Calculated properties

* MnCo2Ni12 (C2/m): MEAM (force field) bulk modulus 191 GPa
* B2 MoW: r²SCAN bulk modulus 296 GPa
* Ti2NbGe2 (titanium niobium germanide) (P4/mbm, no. 127): SevenNet-0 (machine-learned potential) bulk modulus 137 GPa
* Ta5Nb5C2N3 (P3m1, no. 156): SevenNet-l3i5 (machine-learned potential) bulk modulus 245 GPa
* In5AlN4P2 (P3m1): HSE06 bulk modulus 109 GPa
* V2Al3 intermetallic (P4/m, no. 83): PBEsol bulk modulus 141 GPa
* CrMnSe4 (chromium manganese selenide) (P2/m, no. 10): rVV10 bulk modulus 46 GPa
* Na2SnCl4 (sodium tin chloride) (Cmmm, no. 65): PET-OMat-S (machine-learned potential) bulk modulus 15 GPa